crystal	case	method	remark	log10 of the net rate per site in s⁻¹, ignoring competing reactions (250 °C)	log10 of the net rate per site in s⁻¹, ignoring competing reactions (400 °C)	log10 of the net rate per site in s⁻¹, ignoring competing reactions (550 °C)
amorphous WO3 with 4.1 OH per nm² (a model of tungsten's native oxide)	reaction MoCl5 → MoCl4* + Cl* at a full inhibitor layer of acetic acid (bound by AcOH + OH* → C2H3O2* + H2O; 3.4 per nm²), less one molecule per cell,, 1.46 nm² cell, gas at 10 Pa	transition-state theory on optB88-vdW//r2SCAN+rVV10	not checked against measurements; a higher saddle may lie on the way; an unconfirmed saddle; one patch of a glass that a learned potential made; the product can fall back, so it assumes a further step that takes 1 s; with estimated vibrations	-0.9	-3.7	-5.4